Calculated properties

amorphous In-Zn oxide (In:Zn = 2:1), O atom (bonded to 2 In and 1 Zn; 3.24 Å from the defect) at an O vacancy holding two H (charge 0; as two H on metals; the missing O was bonded to 2 In and 2 Zn; nearest metals Zn at 2.1 Å, In at 2.3 Å, In at 2.5 Å, In at 3.0 Å and Zn at 3.3 Å) by LAK on r²SCAN geometries (remark: such values missed their lab check; a learned potential made the glass; includes a lasting rearrangement of the glass) -> electric quadrupole coupling constant C_Q of the O-17 nucleus 5.38 MHz
bare cubic TaN(100), distorted, surface Ta atom (bonded to H and 5 N; 0.7 Å below the adsorbate-free surface's top heavy atom) beside intact adsorbed SiHMe3, coverage 0.65 per nm² by r²SCAN ΔSCF on r²SCAN+rVV10 geometries (remark: its lab check passed, but had no case like this; the thin slab distorts; the surface is metastable, as it has a lower form; the slab is probably too thin, so it may be 0.4 eV off; its calibration, in a metal, may not carry over; at best metastable, as a reacted form is lower) -> Ta 4f7/2 binding energy (referenced to the Fermi level, calibrated to one measured line) 23.92 eV
amorphous In-Ga-Zn oxide (In:Ga:Zn = 1:3:2), O atom (neighbours Ga at 1.94 Å (which has 4 O), Zn at 1.98 Å (4 O), Ga at 1.99 Å (6 O); 2.19 Å from the defect) at an O vacancy (charge 0; the missing O was bonded to 3 Ga; nearest metals Ga at 1.6 Å, Ga at 2.5 Å, Zn at 2.6 Å, Ga at 2.6 Å and Ga at 3.3 Å), 1 eV broadening, energy scale calibrated to ZnO's measured peak by r²SCAN with a full core hole (remark: not checked against measurements; a learned potential made the glass) -> O K-edge absorption cross section at the 1st of 3 peaks 1.15 Mb, oxygen K-edge photoabsorption cross section at peak 2 of 3 0.78 Mb, O K-edge XANES peak cross-section (peak 3 of 3) 0.79 Mb
O vacancy with added H near the interface of monoclinic HfO₂(001) on amorphous SiO₂, 0.2 Å from interface 1, on the monoclinic HfO₂ side by HSE06 (remark: one site in one model; not checked against measurements) -> H binding energy at fixed charge state q = -1 (free-atom reference, positive = bound) 3.32 eV, binding energy (positive if bound) relative to a free H atom (Fermi level at the CBM of monoclinic HfO2) 3.21 eV
MgCp2 adsorbed on bare TiN(111), ending in Ti, coverage 1.08 per nm², intact by rev-vdW-DF2 (remark: the same calculation in r2SCAN+rVV10 missed its lab check; partly dissociated, with a bond stretched by over 18%; at best metastable, as a reacted form is lower in r2SCAN+rVV10) -> energy of adsorption, negative when adsorption is favorable -4.13 eV
amorphous In-Zn oxide (In:Zn = 1:3), O atom (bonded to 2 In and 2 Zn at 1.92 to 2.10 Å), defect-free, quenched sample 5 by HSE06 on r²SCAN geometries (remark: such values missed their lab check; a learned potential made the glass) -> electric quadrupole coupling constant C_Q of the O-17 nucleus 2.03 MHz
Si(100)-(2×1), with one Cl on each dimer atom, one impact of a neutral 50 eV Ar atom, incident at 30° from the normal, on a line that passes 1.19 Å from Cl 1.9 Å above the top and 1.03 Å from Si 1.2 Å below the top, slab at 0 K, depths below the host's highest atom, negative above it by r²SCAN molecular dynamics (remark: one trajectory, not a mean) -> increase in potential energy at t = 340 fs 24.35 eV, increase in potential energy at t = 466 fs 21.74 eV
hexagonal 4H-SiC(112̄0), initially bare, with Cl adsorbed at 14.9 per nm², removal of one surface atom as SiCl3(g), cell area 1.07 nm² by r²SCAN+rVV10 (remark: not checked against measurements; a rebuilt layer, which a real surface needn't reach; an upper bound) -> ΔE_rem (minimum over sites found, any ligands supplied by the surface) 5.01 eV